DFT results

We ran r2SCAN+rVV10//rev-vdW-DF2 on SiO adsorbed on Rh(211) (remark: the same calculation in rev-vdW-DF2 missed its lab check on binding energies; the slab's lower magnetic state isn't used) and found that its harmonic free energy of adsorption at 10 Pa (200 °C) is -3.37 eV, its harmonic free energy of adsorption at 10 Pa (300 °C) is -3.12 eV and its harmonic free energy of adsorption at 10 Pa (400 °C) is -2.87 eV. We ran optB88-vdW//rev-vdW-DF2 on CH3CHO adsorbed on the Al-terminated RuAl(100) surface (remark: the same calculation in rev-vdW-DF2 missed its lab check on binding energies) and found that its harmonic free energy of adsorption at 10 Pa (200 °C) is -0.49 eV, its harmonic free energy of adsorption at 10 Pa (300 °C) is -0.22 eV and its harmonic free energy of adsorption at 10 Pa (400 °C) is 0.05 eV. We ran r2SCAN+rVV10//rev-vdW-DF2 on BHCl2 on Ru(0001) (remark: the same calculation in rev-vdW-DF2 missed its lab check on binding energies) and found that its harmonic free energy of adsorption at 10 Pa (200 °C) is -1.27 eV, its harmonic free energy of adsorption at 10 Pa (300 °C) is -1.01 eV and its harmonic free energy of adsorption at 10 Pa (400 °C) is -0.76 eV. When Al(CH3CH(CH2)CH3)Cl2 on the Al/Co-terminated CoAl(110) surface is calculated with rev-vdW-DF2 (remark: this method missed its lab check on binding energies; some starts fell apart, so it may be short-lived), the harmonic free energy of adsorption at 10 Pa (200 °C) is -0.66 eV, the harmonic free energy of adsorption at 10 Pa (300 °C) is -0.38 eV and the harmonic free energy of adsorption at 10 Pa (400 °C) is -0.10 eV. We ran rev-vdW-DF2 on AlHCl2 on Mo(110) (remark: this method missed its lab check on binding energies; some starts fell apart, so it may be short-lived) and found that its harmonic free energy of adsorption at 10 Pa (200 °C) is -1.34 eV, its harmonic free energy of adsorption at 10 Pa (300 °C) is -1.08 eV and its harmonic free energy of adsorption at 10 Pa (400 °C) is -0.83 eV. When the CH3CCH adsorbate on an ε-TaN(10-11) slab with N termination is calculated with rev-vdW-DF2 (remark: this method missed its lab check on binding energies), the harmonic free energy of adsorption at 10 Pa (200 °C) is -2.20 eV, the harmonic free energy of adsorption at 10 Pa (300 °C) is -1.92 eV and the harmonic free energy of adsorption at 10 Pa (400 °C) is -1.65 eV. We ran optB88-vdW//rev-vdW-DF2 on adsorbed Si2H6 on Ni–Si-terminated NiSi(010) (lattice constants ordered b < a < c) (remark: the same calculation in rev-vdW-DF2 missed its lab check on binding energies) and found that its harmonic free energy of adsorption at 10 Pa (200 °C) is 0.33 eV, its harmonic free energy of adsorption at 10 Pa (300 °C) is 0.58 eV and its harmonic free energy of adsorption at 10 Pa (400 °C) is 0.82 eV. We ran rev-vdW-DF2 on BF3 on Ir(111) (remark: this method missed its lab check on binding energies) and found that its harmonic free energy of adsorption at 10 Pa (200 °C) is 0.83 eV, its harmonic free energy of adsorption at 10 Pa (300 °C) is 1.03 eV and its harmonic free energy of adsorption at 10 Pa (400 °C) is 1.23 eV. When SiH3OC(CH3)(CHC(CH3)(O)) adsorbed on Sc/Si-terminated ScSi(010) (axes c < a < b) is calculated with rev-vdW-DF2 (remark: this method missed its lab check on binding energies; the program warned about an electronic state; a lower, chelated state may have been missed), the harmonic free energy of adsorption at 10 Pa (200 °C) is -2.00 eV, the harmonic free energy of adsorption at 10 Pa (300 °C) is -1.67 eV and the harmonic free energy of adsorption at 10 Pa (400 °C) is -1.35 eV. We ran RPBE//rev-vdW-DF2 on SiBr2 on tetragonal WSi2(112) with Si termination (remark: the same calculation in rev-vdW-DF2 missed its lab check on binding energies) and found that its harmonic free energy of adsorption at 10 Pa (200 °C) is -0.11 eV, its harmonic free energy of adsorption at 10 Pa (300 °C) is 0.16 eV and its harmonic free energy of adsorption at 10 Pa (400 °C) is 0.42 eV. When SiCl3CH3 adsorbed on C49 TiSi2(021) with Si termination (a < c < b setting) is calculated with rev-vdW-DF2 (remark: this method missed its lab check on binding energies), the harmonic free energy of adsorption at 10 Pa (200 °C) is 0.82 eV, the harmonic free energy of adsorption at 10 Pa (300 °C) is 1.06 eV and the harmonic free energy of adsorption at 10 Pa (400 °C) is 1.29 eV. When the CH2CH2CH2CHCH ring adsorbed on the Si-terminated (011) face of RhSi in the MnP structure (cell setting b < a < c) is calculated with rev-vdW-DF2 (remark: this method missed its lab check on binding energies), the harmonic free energy of adsorption at 10 Pa (200 °C) is 0.31 eV, the harmonic free energy of adsorption at 10 Pa (300 °C) is 0.60 eV and the harmonic free energy of adsorption at 10 Pa (400 °C) is 0.88 eV. We ran rev-vdW-DF2 on AlH2(N(CH3)2) on the Al/Ni termination of NiAl(110) (remark: this method missed its lab check on binding energies) and found that its harmonic free energy of adsorption at 10 Pa (200 °C) is -1.00 eV, its harmonic free energy of adsorption at 10 Pa (300 °C) is -0.72 eV and its harmonic free energy of adsorption at 10 Pa (400 °C) is -0.45 eV. We ran rev-vdW-DF2 on CpH* on TiN(100) (N/Ti termination) (remark: this method missed its lab check on binding energies) and found that its harmonic free energy of adsorption at 10 Pa (200 °C) is 0.53 eV, its harmonic free energy of adsorption at 10 Pa (300 °C) is 0.77 eV and its harmonic free energy of adsorption at 10 Pa (400 °C) is 1.01 eV. We ran rev-vdW-DF2 on AlBr on W(110) (remark: this method missed its lab check on binding energies) and found that its harmonic free energy of adsorption at 10 Pa (200 °C) is -1.65 eV, its harmonic free energy of adsorption at 10 Pa (300 °C) is -1.41 eV and its harmonic free energy of adsorption at 10 Pa (400 °C) is -1.17 eV. We ran rev-vdW-DF2 on HCN adsorbed on Mo/Si-terminated tetragonal MoSi2(110) (remark: this method missed its lab check on binding energies) and found that its harmonic free energy of adsorption at 10 Pa (200 °C) is -0.92 eV, its harmonic free energy of adsorption at 10 Pa (300 °C) is -0.66 eV and its harmonic free energy of adsorption at 10 Pa (400 °C) is -0.39 eV. When TiF3 adsorbed on the Al-terminated Al3Ti(110) surface is calculated with optB88-vdW//rev-vdW-DF2 (remark: the same calculation in rev-vdW-DF2 missed its lab check on binding energies), the harmonic free energy of adsorption at 10 Pa (200 °C) is -1.13 eV, the harmonic free energy of adsorption at 10 Pa (300 °C) is -0.85 eV and the harmonic free energy of adsorption at 10 Pa (400 °C) is -0.57 eV. When CH3CH2CH3 adsorbed on Si-terminated IrSi(011) (axes b < a < c) is calculated with optB88-vdW//rev-vdW-DF2 (remark: the same calculation in rev-vdW-DF2 missed its lab check on binding energies), the harmonic free energy of adsorption at 10 Pa (200 °C) is 0.64 eV, the harmonic free energy of adsorption at 10 Pa (300 °C) is 0.86 eV and the harmonic free energy of adsorption at 10 Pa (400 °C) is 1.06 eV. We ran r2SCAN+rVV10//rev-vdW-DF2 on AlCp adsorbed on Al/Rh-terminated RhAl(110) (remark: the same calculation in rev-vdW-DF2 missed its lab check on binding energies) and found that its harmonic free energy of adsorption at 10 Pa (200 °C) is -2.35 eV, its harmonic free energy of adsorption at 10 Pa (300 °C) is -2.10 eV and its harmonic free energy of adsorption at 10 Pa (400 °C) is -1.86 eV. We ran r2SCAN+rVV10//rev-vdW-DF2 on CH3CHCH2 on Ni(111) (remark: the same calculation in rev-vdW-DF2 missed its lab check on binding energies) and found that its harmonic free energy of adsorption at 10 Pa (200 °C) is -0.05 eV, its harmonic free energy of adsorption at 10 Pa (300 °C) is 0.22 eV and its harmonic free energy of adsorption at 10 Pa (400 °C) is 0.48 eV. We ran r2SCAN+rVV10//rev-vdW-DF2 on CoCp(CO)2 adsorbed on Co/Si-terminated CoSi2(110) (remark: the same calculation in rev-vdW-DF2 missed its lab check on binding energies) and found that its harmonic free energy of adsorption at 10 Pa (200 °C) is -0.72 eV, its harmonic free energy of adsorption at 10 Pa (300 °C) is -0.43 eV and its harmonic free energy of adsorption at 10 Pa (400 °C) is -0.15 eV. We ran r2SCAN+rVV10//rev-vdW-DF2 on SiCl3OH adsorbed on the Si-terminated Mo3Si(110) surface (remark: the same calculation in rev-vdW-DF2 missed its lab check on binding energies) and found that its harmonic free energy of adsorption at 10 Pa (200 °C) is 0.64 eV, its harmonic free energy of adsorption at 10 Pa (300 °C) is 0.90 eV and its harmonic free energy of adsorption at 10 Pa (400 °C) is 1.16 eV. We ran RPBE//rev-vdW-DF2 on AlCl2F adsorbed on Al/Ir-terminated IrAl(110) (remark: the same calculation in rev-vdW-DF2 missed its lab check on binding energies) and found that its harmonic free energy of adsorption at 10 Pa (200 °C) is 0.02 eV, its harmonic free energy of adsorption at 10 Pa (300 °C) is 0.29 eV and its harmonic free energy of adsorption at 10 Pa (400 °C) is 0.55 eV. When Al(Me-amd)(C2H5)2 adsorbed on Al-terminated θ-CuAl2(001) (Me-amd: N,N'-dimethylacetamidinate) is calculated with r2SCAN+rVV10//rev-vdW-DF2 (remark: the same calculation in rev-vdW-DF2 missed its lab check on binding energies), the harmonic free energy of adsorption at 10 Pa (200 °C) is -0.25 eV, the harmonic free energy of adsorption at 10 Pa (300 °C) is 0.12 eV and the harmonic free energy of adsorption at 10 Pa (400 °C) is 0.48 eV.